Crystal  Space group  System  Theory  Remark  Result  observed
WMoN2  P-3m1  -2% biaxial strain in the (11-20) plane  revPBE  -  density of states N(E) averaged over approximately EF ± 0.2 eV 0.419 states/eV per atom; ⟨vF⟩ 7.510 10⁵ m/s  -
NiCo2Si6  P-3m1  at 5 GPa  rev-vdW-DF2  -  density of states N(E) averaged over approximately EF ± 0.2 eV 0.230 states/eV per atom  -
SnMoS2Se2  P3m1  under biaxial strain of +1.6% in the (0001) plane  DFT (LDA)  -  density of states N(E) averaged over approximately EF ± 0.2 eV 0.258 states/eV per atom; strain-induced change in total energy 4.682 meV per atom; mean in-plane stress (negative in compression) 2.483 GPa  -
LiYZn4Ge4 (lithium yttrium zinc germanide)  P4mm  -  DFT-PBEsol  -  density of states N(E) averaged over approximately EF ± 0.2 eV 0.206 states/eV per atom  -
Sr2ZrNbO6  I4/m  +2.4% biaxial strain in the (100) plane  SCAN  -  density of states N(E) averaged over approximately EF ± 0.2 eV 0.262 states/eV per atom  -
FeNiB (iron nickel boride)  Fmmm  -  DFT-PBE  -  density of states N(E) averaged over approximately EF ± 0.2 eV 0.790 states/eV per atom; spin polarization ratio near the Fermi energy -15.85 %; highest spin magnetic moment among all atomic sites 1.841 Bohr magnetons  -
FeCoC2O6  R-3  under biaxial strain of -0.8% in the (0001) plane  DFT (LDA)  -  density of states N(E) averaged over approximately EF ± 0.2 eV 0.857 states/eV per atom; spin polarization ratio near the Fermi energy -97.78 %; highest spin magnetic moment among all atomic sites 3.625 Bohr magnetons; strain-induced change in total energy 1.079 meV per atom; mean in-plane stress (negative in compression) -2.352 GPa  -
GaVCGe  P3m1  -  DFT (LDA)  -  density of states N(E) averaged over approximately EF ± 0.2 eV 0.634 states/eV per atom; spin polarization ratio near the Fermi energy -18.78 %; highest spin magnetic moment among all atomic sites 1.667 Bohr magnetons  -
elemental ruthenium  Fm-3m  -  DFT (r2SCAN)  -  density of states N(E) averaged over approximately EF ± 0.2 eV 1.044 states/eV per atom; ⟨vF⟩ 7.058 10⁵ m/s; isotropic shear modulus μ (Hill approximation) 193.3 GPa; VRH Young's modulus 486.0 GPa; c11 501.5 GPa; c12 249.4 GPa  Ru (P63/mmc): Young's modulus = 412 GPa (approximate); Ru (hexagonal, P63/mmc): shear modulus = 170 GPa (293 K)
CuGaSeTe  P-6m2  -  PBE+D3(BJ)  -  density of states N(E) averaged over approximately EF ± 0.2 eV 0.220 states/eV per atom  -
niobium monophosphide  Fm-3m  -  DFT (LDA)  -  density of states N(E) averaged over approximately EF ± 0.2 eV 0.695 states/eV per atom  -
TaTiSi2 (tantalum titanium silicide)  Cmmm  -  RPBE  -  density of states N(E) averaged over approximately EF ± 0.2 eV 0.500 states/eV per atom  -
W2Ta intermetallic  Fmmm  in the unit cell of W2Mo  DFT (LDA)  -  density of states N(E) averaged over approximately EF ± 0.2 eV 0.434 states/eV per atom; ⟨vF⟩ 8.170 10⁵ m/s  -
ordered Zr0.25Ti0.75Si  Pm  at 8 gigapascals  DFT (r2SCAN)  -  density of states N(E) averaged over approximately EF ± 0.2 eV 0.262 states/eV per atom  -
Cd3Ga2Ge3C2  P-6m2  at 3 GPa  MS2  -  density of states N(E) averaged over approximately EF ± 0.2 eV 0.426 states/eV per atom  -
Si2CGe  Cm  under biaxial strain of +1% in the (010) plane  rSCAN  doubtful: the k-mesh, or the interpolation on it, may be too coarse  density of states N(E) averaged over approximately EF ± 0.2 eV 0.116 states/eV per atom  -
cubic BaFeO3  Pm-3m  under biaxial strain of +1% in the (001) plane  DFT-PBE  -  density of states N(E) averaged over approximately EF ± 0.2 eV 0.229 states/eV per atom; spin polarization ratio near the Fermi energy -21.67 %; highest spin magnetic moment among all atomic sites 2.861 Bohr magnetons; strain-induced change in total energy 1.797 meV per atom; mean in-plane stress (negative in compression) 2.255 GPa  -
ordered Zr0.75Ti0.25N  Pm-3m  -  AM05  -  density of states N(E) averaged over approximately EF ± 0.2 eV 0.384 states/eV per atom  -
Mn3IrN (manganese iridium nitride)  Pm-3m  ε_biax = +1% in the (001) plane, all other strains zero  LAK  doubtful  density of states N(E) averaged over approximately EF ± 0.2 eV 1.301 states/eV per atom  -
IrCo2Si6  P-3m1  -  DFT-PBE  -  density of states N(E) averaged over approximately EF ± 0.2 eV 0.322 states/eV per atom  -
Al2GaNAs2  P3m1  -  PBE+D3(BJ)  -  density of states N(E) averaged over approximately EF ± 0.2 eV 0.101 states/eV per atom  -
In5PAs2Sb2  R3m  under biaxial strain of +1.5% in the (0001) plane  DFT-PBE  doubtful  density of states N(E) averaged over approximately EF ± 0.2 eV 0.048 states/eV per atom  -
ordered Si0.5Ge0.25Sn0.25  P3m1  -  DFT-PBEsol  -  density of states N(E) averaged over approximately EF ± 0.2 eV 0.230 states/eV per atom  -
Ta2NbSi6 (tantalum niobium silicide)  C222  -  DFT (r2SCAN)  doubtful: the average over energy may be far from the value at the Fermi level itself, and can even change the other way  density of states N(E) averaged over approximately EF ± 0.2 eV 0.346 states/eV per atom  -
MoAg  Cmmm  +1% uniaxial strain along [001]  DFT-PBEsol  -  density of states N(E) averaged over approximately EF ± 0.2 eV 0.729 states/eV per atom  -
WTiS2Se2  P3m1  at 6 GPa  LDA (VWN)  -  density of states N(E) averaged over approximately EF ± 0.2 eV 0.322 states/eV per atom  -
MoTi2N3 (molybdenum titanium nitride)  P-3m1  -  SCAN  -  density of states N(E) averaged over approximately EF ± 0.2 eV 0.485 states/eV per atom  -
RuMoN2 (ruthenium molybdenum nitride)  P-3m1  -  DFT-PBE  -  density of states N(E) averaged over approximately EF ± 0.2 eV 0.866 states/eV per atom  -
κ-Fe3AlC  Pm-3m  -  DFT-PBEsol  -  density of states N(E) averaged over approximately EF ± 0.2 eV 1.013 states/eV per atom; spin polarization ratio near the Fermi energy -49.89 %; highest spin magnetic moment among all atomic sites 1.028 Bohr magnetons  -
RuCoNi  P3m1  -  DFT-PBE  -  density of states N(E) averaged over approximately EF ± 0.2 eV 1.462 states/eV per atom; ⟨vF⟩ 2.863 10⁵ m/s; spin polarization ratio near the Fermi energy -18.98 %; highest spin magnetic moment among all atomic sites 1.544 Bohr magnetons; ħω_p (directional average) 6.155 eV; in-plane Drude plasma frequency 6.800 eV  -
WC-type molybdenum monophosphide  -  -  DFT (r2SCAN)  -  density of states N(E) averaged over approximately EF ± 0.2 eV 0.360 states/eV per atom; ⟨vF⟩ 6.604 10⁵ m/s  -
Co2In intermetallic  P6_3/mmc  at 16 gigapascals  WC  -  density of states N(E) averaged over approximately EF ± 0.2 eV 1.643 states/eV per atom; spin polarization ratio near the Fermi energy -66.05 %; highest spin magnetic moment among all atomic sites 1.285 Bohr magnetons  -